First-principles data

Al2O3(1-102) (α phase) with a hydroxylated surface of 4.1 terminal and 4.1 bridging OH per square nanometre, etch step *Al + *OH + HF(g) + HF(g) → *Al-F + HF(g) + H2O(g) (HF turning OH into H2O, with a second HF as the proton's relay), 1.22 nm² supercell
functional: r2SCAN+rVV10
remark: the saddle covers only a later part of the step
Al-F distance at the transition state (a bond that the reaction forms): 4.15 Å
F-H distance at the transition state (a bond that the reaction forms): 1.44 Å
O-H distance at the transition state (a bond that the reaction forms): 0.97 Å
F-H distance at the TS (shorter of the two bonds cleaved): 0.98 Å
transition-state F-H bond length, longer of the two bonds broken: 3.63 Å
scissile O–Al bond length in the transition structure: 2.52 Å